Simulation summary

Formula	Symmetry	Theory	Ca5In–Ca5Li mixing energy (C2/m endmembers as reference) [meV/atom]
Ca10LiIn	P-1	hybrid DFT (HSE06)	-1.777